Computed values

## Si-I, fluorine–gold complex (F_i–Au_Si), charge -1, spin 1/2, about Cs symmetry, nucleus: Au with 3 Si at 2.34 to 2.43 Å and 1 F at 2.47 Å, part of the defect, 2.43 Å from the atom with the most spin
DD-PBE0 on HSE06 geometries results
remark: sensitive to the k-mesh
integrated spin magnetization in the atom's Voronoi volume: 0.152 electrons